optB88-vdW//rev-vdW-DF2 gives the reaction Ru(EtCp)* + H* → Ru* + EtCpH* on Al/Ru-terminated RuAl(110) (EtCpH: 1-ethylcyclopentadiene) (remark: the same calculation in rev-vdW-DF2 missed its lab check; DFT didn't follow the whole path) an activation barrier with respect to the separately adsorbed reactants of 2.23 eV.
RPBE//rev-vdW-DF2 predicts that ZrCpCl3* + AlI2* → ZrCpCl2* + AlClI2* over the Al-terminated D0₂₃-ZrAl3(110) slab has an activation barrier with respect to the separately adsorbed reactants of 0.46 eV.
r²SCAN+rVV10//rev-vdW-DF2 gives the reaction NH3* + Cl* → NH2* + HCl* on Al/Cu-terminated θ-CuAl2(101) (remark: the same calculation in rev-vdW-DF2 missed its lab check) an activation barrier with respect to the separately adsorbed reactants of 1.58 eV.
RPBE//rev-vdW-DF2 predicts that the reaction Ni(CH3CH(CH2)CH3)Cl* + H* → NiCl* + CH3CH(CH3)CH3* on Al-terminated Ni2Al3(10-11) (remark: the path may rise further; only an estimate, as no saddle converged) has an activation barrier with respect to the separately adsorbed reactants of 0.95 eV.
rev-vdW-DF2 predicts that the reaction Ru(CH2CHCHCH2)(PhEt)* + O* → Ru(cyclo[C(CHCH3)CHCHCHCHCH])(CH2CHCHCH2)* + OH* on Ru(0001) precovered with 5.0 O per nm² (1.59 nm² cell, PhEt: ethylbenzene) (remark: this method missed its lab check on clean surfaces' barriers; a pose with a barely broken bond is lower; an adsorbed state may be short-lived) has an activation barrier with respect to the separately adsorbed reactants of 1.03 eV.
optB88-vdW//rev-vdW-DF2 gives the Langmuir–Hinshelwood step TaCl5* + Al* → TaCl4* + AlCl* on Al-precovered (17.2 Al per nm²), Al-terminated Al3Ta(110) (cell cross-section 1.4 nm^2) (remark: the same calculation in rev-vdW-DF2 missed its lab check on clean surfaces' barriers; an adsorbed state may be short-lived) an activation barrier with respect to the separately adsorbed reactants of 0.09 eV.
rev-vdW-DF2 gives the reaction Si3H8* + F* → SiH3SiH2SiH2* + HF* on Si-terminated C54-TiSi2(111) precovered with 13.2 F per nm² (cell cross-section 1.36 nm^2) (remark: this method missed its lab check on clean surfaces' barriers; the surface itself rearranges; the layer rearranges into a lower form than its reference; it may split as it lands; the layer has a lower arrangement that the search missed; the barrier may be too high, as the path starts above the reactants' lowest state; the search may have missed a lower arrangement of the layer; may include a further rebuilding of the surface; the layer is metastable) an activation barrier with respect to the separately adsorbed reactants of 2.56 eV.
rev-vdW-DF2 predicts that the reaction Si3H8* + Cl* → SiH3SiH2SiH2* + HCl* on Si-terminated IrSi(011) (axes b < a < c) precovered with 7.6 Cl per nm² (cell cross-section 1.57 nm^2) (remark: this method missed its lab check on clean surfaces' barriers; the layer rearranges into a higher form than its reference, and a lower one may exist) has an activation barrier with respect to the separately adsorbed reactants of 1.42 eV.
r²SCAN+rVV10//rev-vdW-DF2 gives the reaction AlI* + H* → Al* + HI* on Al/Cu-terminated η2-CuAl(001) (axes b < c < a) (remark: the same calculation in rev-vdW-DF2 missed its lab check; the path's real top is probably higher; probably too high; only an estimate, as no saddle converged) an activation barrier with respect to the separately adsorbed reactants of 1.73 eV.
RPBE//rev-vdW-DF2 gives the reaction MoH2Cp2* + H* → MoH2(Cp)* + CpH* on Mo(110) precovered with 11.4 H per nm² (cell cross-section 1.75 nm^2) (remark: an adsorbate's ring lies on the surface, and has nearly left its metal; an adsorbed state may be short-lived; the barrier may be far too high, as the path may not begin at the reactant's lowest pose; the barrier may be too low, as DFT didn't follow the whole path; DFT didn't follow the whole path) an activation barrier with respect to the separately adsorbed reactants of 1.93 eV.
optB88-vdW//rev-vdW-DF2 gives the reaction ZrCpCl3* + SiI3* → ZrCpCl2* + SiClI3* on Si-terminated ZrSi2(021) (axes c < a < b) (remark: the same calculation in rev-vdW-DF2 missed its lab check; the saddle has no imaginary mode on a rigid slab; close to its periodic image, so may depend on the cell's size; a lower path, on which other bonds change too, may exist) an activation barrier with respect to the separately adsorbed reactants of 1.03 eV.
r²SCAN+rVV10//rev-vdW-DF2 predicts that the reaction CH2CH(CH)O* + O* → CHCH(CH)O* + OH* on Ir(100) (remark: the same calculation in rev-vdW-DF2 missed its lab check) has an activation barrier with respect to the separately adsorbed reactants of 1.22 eV.